Simulation summary

formula	symmetry	case	theory	remark	surface energy [J/m²]	lab value
HfNbN2	No. 187	(11-20) face, 7.6 Å film	PET-OMAD-S (machine-learned potential)	-	2.48	-
AuGa	No. 62	(100) face, 15.5 Å film	DFT-r2SCAN	doubtful: it includes the strain energy of another functional's geometry	0.96	-
InGaAl2P4	No. 8	(010) face, 9.8 Å film	PET-OMat-S (machine-learned potential)	-	0.75	-
orthorhombic LaTaO4	-	(010) face, 22.5 Å film	MACE-MPA-0 (machine-learned potential)	-	0.69	-
AuCu3Sn4	No. 12	(010) face, 10.5 Å film	PET-OMat-S (machine-learned potential)	-	0.74	-
MgO	No. 225	(001) face, 16.8 Å film	DFT-PBEsol	-	1.03	surface energy = 1.2 J/m² ((001) face, extrapolated to 0 K)
Al2NP	No. 156	(11-20) face, 5.2 Å film	DFT-r2SCAN	-	0.80	-
C49 TiSi2	No. 63	(001) face, 5.3 Å film	rSCAN	doubtful: it includes the strain energy of another functional's geometry	1.78	-
NaSbTe2	R-3m	(11-20) surface, 8.7 Å film	DFT (LDA)	doubtful: it includes the strain energy of another functional's geometry	0.40	-
WCrSi4	No. 12	(100) face, 15.3 Å film	DFT (LDA)	doubtful: it includes the strain energy of another functional's geometry	2.70	-
Cd5S4Se	No. 160	(11-20) face, 6.2 Å film	PET-OMAD-S+D3(BJ) (machine-learned potential)	-	0.65	-
FeMoSi2	No. 4	(001) face, 14.0 Å film	DFT-PBE	doubtful: it includes the strain energy of another functional's geometry	2.37	-